Computed values

RuNiGe2(100) in No. 4, t_film = 14.1 Å; LDA; computed energy gap: 0.00 eV
BiNbTe4(110) in No. 74, t_film = 11.4 Å; rev-vdW-DF2 (remark: doubtful: it includes the strain energy of another functional's geometry); surface energy per unit area: 0.32 J m-2